First-principles data

Ag₂PdZn₃ (space group Cmmm) by r²SCAN => average volume of palladium atoms by Bader partitioning 17.5 Å^3, average volume of silver atoms by Bader partitioning 17.5 Å^3, average volume of zinc atoms by Bader partitioning 12.4 Å^3
Sr2PaScBi4 (space group P2/m) by r²SCAN+rVV10 => mh* along [101] 0.52 mₑ, mh* along b 0.62 mₑ, effective hole mass 2° away from the [10−1] direction 1.8 mₑ